Computed values

formula; system; theory; remark; result
amorphous HfO2 surface with an OH density of 6.7 nm⁻²; "reaction [C6H13S]* + Hf(NMe2)4 → NMe2* + [C6H13S]Hf(NMe2)3 (Hf(NMe2)4 = tetrakis(dimethylamido)hafnium) at a full inhibitor layer of hexanethiol (bound by HexSH + OH* → C6H13S* + H2O; 4.2 per nm²), less one molecule per cell,, supercell area 1.19 nm², p_gas = 10 Pa"; transition-state theory on optB88-vdW//r²SCAN+rVV10; "not checked against measurements; from a constrained structure, not a true saddle; in the adsorbed product the ligand only bridges to the surface; one patch of a glass that a learned potential made; the constraint may raise the top; the separated products may be too high; with estimated vibrations"; "log10 of the net rate per site in s⁻¹, ignoring competing reactions (150 °C) -8.9; log10 of the net rate per site in s⁻¹, ignoring competing reactions (250 °C) -8.3; log10 of the net rate per site in s⁻¹, ignoring competing reactions (350 °C) -7.8"
the gas-phase dissociative ionization e⁻ + nPrCHO → nPr⁺ (rearranged) + HCO + 2 e⁻; parent molecule: butanal; ωB97M-V//ωB97X-D3(BJ); -; thermochemical threshold energy at 0 K 10.63 eV
Ce-substituted Hf0.5Zr0.5O2 with the tetragonal P42/nmc structure and an Ce cation fraction of 6.25%; on a (001) polar-phase template at -3% epitaxial strain, in its own energetically favored orientation, one Hf15Zr15Ce2O64 quasirandom configuration; GGA-PBEsol; the same calculation in r2SCAN+rVV10 missed its lab check; "mean static permittivity (at fixed strain) 46.2; static permittivity normal to the film (at fixed strain, with its fourfold axis along the film's normal) 19.9; lowest principal static permittivity (at fixed strain) 19.9; middle principal static permittivity (at fixed strain) 51.4; highest principal static permittivity (at fixed strain) 67.4"
isolated Y⁰–Nb⁰ atom pair; collision: head-on, energy: CM frame, electronic state: lowest found; scalar-relativistic CCSD(T); "not checked against measurements; less sure, as one determinant describes the pair poorly"; "distance of closest approach (at 1 eV) 1.851 Å; distance of closest approach (at 3 eV) 1.765 Å; distance of closest approach (at 10 eV) 1.609 Å"
N2H4* → NH2NH* + H* on Rh(111) precovered with 7.9 NH/nm²; periodic surface cell of 1.01 square nanometres; optB88-vdW//rev-vdW-DF2; "the same calculation in rev-vdW-DF2 missed its lab check on clean surfaces' barriers; the layer rearranges into a higher form than its reference, and a lower one may exist"; "activation barrier from the adsorbed reactant 1.29 eV; reverse activation barrier from the separately adsorbed products 0.46 eV; energy of the transition state relative to the gas-phase reactant 0.75 eV; energy of the transition state less that on the clean surface, both relative to the gas 1.41 eV"
wet chemical oxidation of the Si-Si bond of Si(SiH3)2(OH)-SiH3 (Si cluster model) with aqueous H2O2; no further explicit waters, etchant at 1 mol/L, one-step oxidation; LC-ωPBE-D3(BJ)/SMD//B3LYP-D4; "this method missed its lab check; a closed shell was kept, though an open one is lower"; "Gibbs energy barrier at 25 °C (largest rise from the reactants or any minimum reached first) 180.7 kJ/mol; log10 of the Eyring rate per bond in s⁻¹ (25 °C, 1 mol/L of etchant) -18.9"
polar orthorhombic (Pca21) ZrO2 with Se on 6.25% of the anion sites; fully relaxed Zr32O60Se4 supercell; r²SCAN; not checked against measurements; mean optical permittivity 5.62
H-transfer step from adsorbed CH3N(CH2)NH2 to the Ru(0001) surface, CH3N(CH2)NH2* → CH3N(CH)NH2* + H*; -; RPBE//rev-vdW-DF2; -; activation barrier from the adsorbed reactant 0.57 eV